Calculated properties

When the etch step (*CH2)SiF(CH3)2 + HCl(g) → *CH3 + SiClF(CH3)2(g) (HCl breaking the last Si-C back bond) on α-cristobalite SiO2(101) surface with 4.9 single silanols/nm² (simulation box with 1.63 nm² in-plane area) is calculated with transition-state theory on rev-vdW-DF2//r²SCAN+rVV10 (remark: r2SCAN+rVV10 missed its lab check on barriers), the common logarithm of the rate in s⁻¹ per empty site for crossing the barrier from the gas at 1 Torr and 25 °C is -20.0, the common logarithm of the rate in s⁻¹ per empty site for crossing the barrier from the gas at 1 Torr and 250 °C is -10.4, the common logarithm of the rate in s⁻¹ per empty site for crossing the barrier from the gas at 1 Torr and 600 °C is -5.2, the log10 of the rate constant in s⁻¹ for passage from the adsorbed state through the TS at 25 °C is -15.9, the log10 of the rate constant in s⁻¹ for passage from the adsorbed state through the TS at 250 °C is -3.9 and the log10 of the rate constant in s⁻¹ for passage from the adsorbed state through the TS at 600 °C is 2.5.
When the etch step CF3I(g) → CF3 (on 1 O) + I (on 1 Al), with the surface's O-Al and O-Al formed, and O-Al parted (CF3I breaking its C-I bond) on amorphous Al2O3 with no adsorbates or capping groups (simulation box with 1.11 nm² in-plane area) is calculated with transition-state theory on r²SCAN+rVV10 (remark: not checked against measurements; one patch of a glass that a learned potential made), the common logarithm of the rate in s⁻¹ per empty site for crossing the barrier from the gas at 1 Torr and 25 °C is -12.1, the common logarithm of the rate in s⁻¹ per empty site for crossing the barrier from the gas at 1 Torr and 250 °C is -6.3, the common logarithm of the rate in s⁻¹ per empty site for crossing the barrier from the gas at 1 Torr and 600 °C is -3.0, the log10 of the rate constant in s⁻¹ for passage from the adsorbed state through the TS at 25 °C is -9.5, the log10 of the rate constant in s⁻¹ for passage from the adsorbed state through the TS at 250 °C is -0.1 and the log10 of the rate constant in s⁻¹ for passage from the adsorbed state through the TS at 600 °C is 5.0.